Computed values

TlPd7 (space group No. 139); PET-OMAD-S (machine-learned potential); shear modulus (VRH average) 41.77 GPa; Young's modulus E in the Hill approximation 115.8 GPa; C11 200.9 GPa; C12 149.2 GPa; C13 158.7 GPa; C33 199.0 GPa